Simulation summary

ωB97X-D3(BJ) run on gas-phase abstraction Ni(tmeda)Cl2 + CH3 → Ni(tmeda)Cl + CH3Cl, tmeda: tetramethylethylenediamine (remark: spin-contaminated) finished: entropy of the doublet transition state relative to the separated reactants at 298 K and 1 bar = -148.4 J/(mol K), zero-point energy correction to the activation enthalpy from separated reactants (doublet pathway) = 13.6 kJ mol⁻¹
PBEsol ΔSCF on r2SCAN+rVV10 geometries run on H/Si0.5Ge0.5(100)-(2×1) with two H per dimer, one on each atom, O atom (in C2H5O2; bonded to H and C) of reacted acetic acid (turned into C2H5O2 (with H from the slab, on Si)), coverage 0.82 per nm² (remark: not checked against measurements; one random arrangement of the alloy; other products may be lower) finished: O 1s binding energy shift relative to O bonded to H and C in gas-phase AcOH = -2.51 eV
rev-vdW-DF2//r2SCAN+rVV10 run on Si(100)-(2×1):F with one F per dimer atom, etch step (*Si)2(*SiF)SiF + F2(g) → (*Si)2SiF2 + *SiF2 (F2 breaking the Si-Si dimer bond; biaxially strained by -2%), 1.14 nm² cell (remark: not checked against measurements) finished: E(product) − E(separated reactants) = -7.84 eV
HSE06 run on near-interfacial In DB backed by one O and two P in the HfO2/InP(001) heterostructure (In-terminated substrate), 0.9 Å into the InP from interface 2, the lower cation-terminated (001) face of InP against HfO2, total charge +1, reaction: In-H + H in a bond of the channel → bare In + H2 (remark: one path at one site in one model; the bonds that change differ from those named; the reactants have a lower arrangement; not checked against measurements) finished: activation energy of the forward reaction = 0.44 eV
r2SCAN+rVV10 run on adsorbed NH3 on CH3-terminated amorphous SiO2, with 4.1 CH3 per nm² bonded to surface Si, coverage 0.69 per nm², intact (remark: not checked against measurements; one small patch, and a learned potential made the glass) finished: Ead (negative values indicate attraction to the surface) = -0.37 eV
LDA run on wurtzite GaN with Gd on 8.33% of the cation sites, (0001) film at +2% biaxial strain, one quasi-random Ga44Gd4N48 cell, single domain (remark: not checked against measurements) finished: second-order elastic constant C11 = 294 GPa, second-order elastic constant C12 = 112 GPa, second-order elastic constant C13 = 101 GPa, second-order elastic constant C33 = 307 GPa, second-order elastic constant C44 = 89 GPa
LDA on r2SCAN+rVV10 geometries run on (0001)-oriented wurtzite AlN between short-circuited carbon-terminated TaC(111) electrodes, 8 cation planes thick, rock-salt TaC strained to fit the film, abrupt single-domain model (remark: not checked against measurements) finished: normal component of the electric field within the film (negative if directed against the polarisation) = 8.9 MV/cm
HSE06 on r2SCAN geometries run on In-Zn-O in the amorphous phase (In:Zn at. ratio 1:5), O atom (bonded to 1 In and 2 Zn at 1.93 to 2.08 Å), defect-free, quenched sample 1 (remark: such values missed their lab check; a learned potential made the glass; the sign means little, as η is near 1) finished: ¹⁷O quadrupolar coupling constant C_Q = -4.98 MHz
RPBE//rev-vdW-DF2 run on reaction Ti(N(CH3)2)* → Ti(CH3NCH2)* + H* on Si-terminated C49-TiSi2(021) (axes a < c < b) (remark: this method puts whole depositions too far uphill) finished: reaction energy at infinite separation of the adsorbed species = 0.33 eV
PBEsol ΔSCF on r2SCAN geometries run on corundum (aluminium oxide), vanadium on the aluminum site, charge +2, atom: Al with 6 O at 1.81 to 2.09 Å, 2.9 Å from the defect (remark: such values missed their lab check, which had only other elements) finished: Al 2p core-level shift relative to the perfect crystal = 0.84 eV
r2SCAN with HSE06 band edges run on HfO2 [P42/nmc], Na on Hf's site, with the pure elements as reservoirs (remark: not checked against measurements) finished: formation energy with the Fermi level at midgap = 5.71 eV, defect charge state q (EF at midgap) = -3 e
RPBE ΔSCF on r2SCAN+rVV10 geometries run on clean Rh(111), Cl atom (bonded to Ta, and to 2 Rh of the surface; one of 2 alike) of intact adsorbed TaCl5, coverage 1.01 per nm² (remark: not checked against measurements) finished: Cl 2p3/2 binding energy shift relative to Cl bonded to Ta in gas-phase TaCl5 (2.32 Å from its heavy neighbor), with the adsorbate-free surface's work function added = -1.72 eV
HSE06 run on an O vacancy near the interface of SiO2 on Si0.75Ge0.25(001) strained to Si, 4.5 Å into the amorphous SiO2 from interface 2, at a site bonded to 2 Si (remark: one site in one model; one charge is only metastable; not converged with the cell's size; this method missed its lab check; includes rebonding) finished: configuration-coordinate difference ΔQ between the +2 and 0 charge states = 19.0 amu^½ Å
r2SCAN run on interstitial O2 molecule in a-InGaO with In:Ga = 1:1, charge 0, as a triplet O2 molecule, with O bonded to no metal, and O bonded to no metal (remark: a learned potential made the glass) finished: O–O bond distance = 1.208 Å, highest local vibrational mode frequency of the defect (harmonic, frozen host) = 1539 1/cm, average net Bader charge on that O = -0.08 e
CCSD(T)//ωB97X-D3(BJ) run on the gas-phase dissociative ionization e⁻ + GeH2MeCl → GeHMeCl + H⁺ + 2 e⁻ (remark: not checked against measurements) finished: thermochemical threshold Eth(0 K) = 17.17 eV
r2SCAN-D4//ωB97X-D3(BJ) run on gas-phase NCO⁺ formation via e⁻ + ZrCl3(NCO) → ZrCl3 + NCO⁺ + 2e⁻ (remark: not checked against measurements) finished: thermochemical threshold Eth(0 K) = 16.70 eV